Calculated properties

According to HSE06, C interstitial near the amorphous SiO2/amorphous InGaZnO4 interface (depth 1.4 Å in amorphous InGaZnO4 measured from interface 2, bonds to 1 Ga and 2 O in the +2 charge state and to 2 O and 1 Zn in the 0 state) (remark: one site in one model; shallow levels aren't counted; includes a wider rearrangement of the stack; the defect moves or rebonds away from this site) has a q(EF = E_VBM), a-InGaZnO4 of 2 e and a stable charge state at the CBM of amorphous InGaZnO4 of 0.00 e.